Task: estimate the ωB97X-D3(BJ) result for the gas-phase proton-transfer ligand exchange between MoOCl3 and HN(CH3)2 forming MoO(N(CH3)2)Cl2 + HCl.
Answer: entropy of activation at 298 K and 1 bar (doublet pathway, from separated reactants) -182.7 J/(mol K) and zero-point energy of the doublet transition state relative to the separated reactants -7.9 kJ mol⁻¹

Q: What does r2SCAN ΔSCF give for a Ti atom (bonded to 4 N at 2.04 to 2.14 Å and 1 O at 2.23 Å; 3.3 Å from the defect's centre; in the electrode's outer plane) at Al on N's site (2.4 Å into the monoclinic ZrO2(010) from the electrode's outer plane) in a stack of monoclinic ZrO2(010) sandwiched between TiN(001) electrodes (remark: atoms' shifts narrowly missed their lab check; one small model of the interface; the stack has a lower, rebuilt form; includes a wider rearrangement of the stack; atoms move off their sites; the stack's own moments are left out)?
A: The Ti 2p3/2 BE (vs. EF, calibrated to one measured line) is 454.84 eV and the Ti 2p binding energy shift with respect to the average peak position within the electrode without the defect is -0.28 eV.

Task: estimate the HSE06 on r2SCAN geometries result for an O atom (bonded to 2 Ga and 1 Zn; 2.84 Å from the defect) at an O vacancy (charge 0; the missing O was bonded to 3 Ga; nearest metals Ga at 1.5 Å, Ga at 1.7 Å, Ga at 2.5 Å, Ga at 3.3 Å and Ga at 3.5 Å) in non-crystalline In–Ga–Zn oxide with [In]:[Ga]:[Zn] = 1:4:1 (remark: such values missed their lab check; a learned potential made the glass).
Answer: oxygen-17 quadrupolar coupling C_Q 4.49 MHz

Q: What does r2SCAN+rVV10 give for the band of the O-H stretch of weakly hydrogen-bonded OH bonded to Si (the higher in wavenumber of 2 such; 2 modes per cell) at the reacting site before the step O-H* + SiMe3(OMe) → O-SiMe2(OMe)* + CH4 on hydroxylated α-cristobalite SiO2(101) (single silanols, 4.9 OH/nm²) (A_cell = 1.6 nm²)?
A: The mean bond length ⟨r⟩ of the stretching bonds is 0.964 angstrom, the Cartesian spring constant between the bonded atoms along the internuclear axis is 48.9 eV/Å² and the hydrogen-bonding distance r(H···O) is 2.55 angstrom.

Task: estimate the DFT-r2SCAN result for the (111) surface of Ni3Si (Pm-3m) (L12 structure, 16.0 Å slab, relaxed in the 1×1 cell, cut between atomic planes 2.00 Å apart, with Ni and Si outermost on both sides, for the Ni atom 2.00 Å below the outermost atom) (remark: r2SCAN probably overstates the clean faces' magnetism).
Answer: outward relaxation relative to the bulk-terminated position -0.01 angstrom, in-plane displacement from the bulk position 0.00 angstrom, q_Bader -0.15 e, minimum Ni-Ni distance 2.44 angstrom and atomic magnetic moment 0.17 μ_B

Task: estimate the DFT-PBEsol result for Ni3Sn4 (C2/m) (Ni3Sn4-type structure, axes b < c < a, β = 105°, in shear on (010) along [001], other stresses relaxed).
Answer: true (Cauchy) shear stress when sheared by 1.4% 0.82 GPa, true (Cauchy) shear stress when sheared by 3.5% 2.04 GPa, true (Cauchy) shear stress when sheared by 7% 3.95 GPa, true (Cauchy) shear stress when sheared by 10.5% 5.66 GPa, true (Cauchy) shear stress when sheared by 14% 7.03 GPa and true (Cauchy) shear stress when sheared by 17.5% 7.90 GPa

Q: What does DD-r2SCAN give for a vacancy of Al in theta-Al2O3 (C2/m) (on the Al site with 4 O neighbours at a mean 1.77 Å, net spin 2 μB at charge +1 and 3 μB at charge 0) (remark: the spin is unsure; one vibration describes it poorly; such values missed their lab check)?
A: The Huang-Rhys parameter for charge state +1, from the relaxed geometry of charge state 0 is 11, the effective phonon energy ħΩ in charge state +1, along the +1/0 configuration coordinate is 163 meV and the effective phonon energy ħΩ in charge state 0, along the +1/0 configuration coordinate is 47 meV.

Q: What does r2SCAN ΔSCF give for Al on Si's site next to P on Si's site in HfSiO4 (I41/amd) (charge 0, atom: O with 1 P at 1.55 Å and 2 Hf at 2.20 to 2.36 Å, 1.5 Å from the defect) (remark: such values missed their lab check)?
A: The O 1s BE shift vs. pristine crystal is 1.14 eV, the initial-state contribution to the O 1s core-level shift relative to the perfect crystal is 0.99 eV and the core-hole screening component of the oxygen 1s XPS chemical shift vs. the defect-free crystal is 0.15 eV.

Q: What does binary-encounter-Bethe (BEB) theory on G0W0 levels//ωB97X-D3(BJ) give for gaseous N2F2 (name: difluorodiazene) (remark: not checked against measurements)?
A: The total cross section for ionization by electron impact at 15 eV is 0.0701 Å², the total cross section for ionization by electron impact at 20 eV is 0.711 Å², the total cross section for ionization by electron impact at 30 eV is 2.33 Å², the total cross section for ionization by electron impact at 50 eV is 4.20 Å², the total cross section for ionization by electron impact at 70 eV is 5.01 Å² and the total cross section for ionization by electron impact at 100 eV is 5.38 Å².

Task: estimate the PBEsol on HSE06 geometries result for the Sc_{Ga}-N_{i} associate in gallium(III) nitride (charge 0, spin 1/2, about C1 symmetry, nucleus: Ga with 4 N at 1.93 to 1.96 Å, 4.48 Å from the atom with the most spin).
Answer: ⁶⁹Ga quadrupole coupling constant 5.15 MHz and net unpaired spin inside the atomic Voronoi polyhedron 0.003 electrons

Task: estimate the LAK on r2SCAN geometries result for a Ga atom (bonded to 4 O; 3.74 Å from the defect) at an O vacancy holding one H (charge +1; as H on metal; the missing O was bonded to 3 Ga; nearest metals Ga at 1.9 Å, Ga at 2.0 Å, Ga at 2.3 Å, Ga at 3.4 Å and Ga at 3.4 Å) in Ga-Zn-O in the amorphous phase (Ga:Zn at. ratio 5:1) (remark: such values missed their lab check; a learned potential made the glass).
Answer: ⁷¹Ga quadrupole coupling C_Q (eQV_zz/h) 12.1 MHz

Task: estimate the rev-vdW-DF2 result for H-adatom-decorated Ni_Mo in isolated 1L 2H-MoS2 (remark: not checked against measurements).
Answer: E_bind (neutral defects, positive means attraction) 2.18 eV

Q: What does r2SCAN+rVV10 give for initially clean ZrN(100) after adsorption of 1.2 S atoms per nm² (A = 0.84 nm² per surface cell) (remark: from a provisional projection)?
A: The mean S-Zr ICOHP for added sulfur bonded to 2 Zr is -3.98 eV and the mean S-Zr bond order (ICOBI) for added S bonded to 2 Zr is 0.83.

Task: estimate the r2SCAN + T-matrix and Boltzmann transport result for F on Te's site in ZnTe (F-43m) (charge +1, F relaxed off the site, no free-carrier scattering, 1e20 defects/cm³) (remark: this method missed its lab check on dopants that give free carriers).
Answer: phonon thermal conductivity at 300 K with the defect's mass mismatch but unchanged force constants 14.9 W/(m·K)

Q: What does LC-ωPBE-D3(BJ)/SMD//B3LYP-D4 give for the aqueous cleavage of the Si-O bond of Si(CH2OH)(OH)2-OSiH3 (a cluster model of a low-k film or a silane's monolayer) by HF (3 further explicit waters, etchant at 1 mol/L, associative path) (remark: this method missed its lab check)?
A: The ΔG‡(25 °C, largest rise from reactants or any earlier minimum) is 54.2 kJ mol⁻¹ and the log10 k (Eyring, per bond, k in s⁻¹, 25 °C, 1 M etchant) is 3.3.

Q: What does DFT-PBEsol give for the Sn-decorated Σ7(321)/[-111] STGB in bcc-Mo (solute coverage of 1.08 nm⁻²) (remark: the same calculation in r2SCAN missed its lab check)?
A: The E_seg at the most stable site (reference: most stable site in bulk Mo, negative = bound) is -0.91 eV.

Q: What does DFT-r2SCAN give for an O atom (bonded to 2 In and 1 Zn; to 2 In and 2 Zn without the defect; 3.69 Å from the defect) at an O vacancy with one H 3.6 Å away (charge -1; as H on metal; the missing O was bonded to 2 In and 1 Zn; the metals nearest to the vacant site are Zn at 1.4 Å, Ga at 1.5 Å, In at 2.4 Å, Zn at 2.9 Å and Zn at 3.5 Å) in a-InGaZnO4 obtained at a quenching rate of 3 K ps⁻¹ (remark: not checked against measurements; a learned potential made the glass; metals trap two of the electrons, and in HSE06 such forms are almost never as stable as charge +1; without the cell's charged background, about 0.2 eV higher per unit of positive charge; with the core hole its sign may differ)?
A: The ΔEB(O 1s, initial state) with respect to the pristine-film O average is -0.65 eV and the change in the atom's initial-state O 1s binding energy on introducing the defect is -0.56 eV.

Q: What does RPBE on r2SCAN+rVV10 geometries give for one rhenium atom on an unsupported 1T-TiS2 monolayer with two sulfur vacancies, one on each side, at the closest possible distance (remark: the same calculation in r2SCAN+rVV10 missed its lab check; includes a lasting relaxation of the sheet; the empty opening is metastable; a lower state that displaces an atom of the sheet isn't counted)?
A: The binding energy at the most stable site, relative to the free atom (positive = bound) is 4.88 eV and the energy relative to an adatom on the pristine sheet at its deepest site is -0.57 eV.

Q: What does r2SCAN+rVV10 give for a single S atom on a freestanding 1H-WSe2 monolayer with one Se vacancy in the top surface (at the maximum of the minimum-energy path through the sheet) (remark: bonds of the sheet break open)?
A: The theoretical Γ-point energy gap Eg in a supercell with 80 sheet atoms is 0.50 eV.

Q: What does HSE06 on r2SCAN geometries give for an In atom (neighbours O at 2.06, 2.07, 2.16, 2.23 and 2.31 Å; nearest metal Zn at 3.20 Å; 3.67 Å from the defect) at an O vacancy (charge +2; the missing O was bonded to 2 In and 2 Zn; nearest metals Zn at 2.1 Å, Zn at 2.2 Å, In at 2.3 Å, In at 2.8 Å and In at 3.3 Å) in In-Zn-O in the amorphous phase (In:Zn at. ratio 1:1) (remark: such values missed their lab check, which had only other elements; a learned potential made the glass)?
A: The ¹¹⁵In quadrupolar coupling constant C_Q is 255 MHz and the quadrupolar asymmetry is 0.59.

Task: estimate the r2SCAN on r2SCAN+rVV10 geometries result for a surface As atom (bonded to 2 Ga and As; 0.2 Å below the adsorbate-free surface's top heavy atom) beside reacted SiMe3(NMe2) (turned into C5H16NSi (with H from the slab, with no bond to the surface)) on GaAs(100)-(2×2), ending in As dimers with one H each (coverage 0.78 per nm²) (remark: other products may be lower).
Answer: net Bader charge of the arsenic atom in the ground state -0.58 e and atoms-in-molecules (AIM) charge on As with the core vacancy present and its charge counted -0.65 e

Task: estimate the HISS result for the O-site F dopant in amorphous InGaZnO (In/Ga/Zn = 4/2/3) (at an O site with original In–O bond lengths of 2.05, 2.10 and 2.11 Å) (remark: a learned potential made the glass; not checked against measurements; one site in one model).
Answer: Fermi level, counted upwards from the conduction band minimum, at which the ion takes two electrons and parts into a neutral O vacancy and a distant ion (charge +1) 0.24 eV

Q: What does DFT-HSE06 give for the point defect V_{B} in h-boron nitride (at the measured lattice, charge 0, spin 1/2, about C2v symmetry, nucleus: B with 3 N at 1.41 to 1.45 Å, 1.41 Å from the atom with the most spin, mean of 2 alike) (remark: may be spin-contaminated)?
A: The nuclear quadrupole coupling constant of ¹¹B is 3.46 MHz, the η_EFG is 0.20, the net unpaired spin inside the atomic Voronoi polyhedron is 0.005 electrons, the spin-up minus spin-down s occupation in the atom's PAW sphere is -0.002 electrons and the integrated p spin density inside the atomic PAW sphere is -0.002 electrons.

Q: What does ωB97M-V//ωB97X-D3(BJ) give for the gas-phase dissociative electron attachment e⁻ + MgCp(CF3) → MgCp + CF3⁻ (remark: not checked against measurements)?
A: The Eth (thermochemical, 0 K) is 1.30 eV.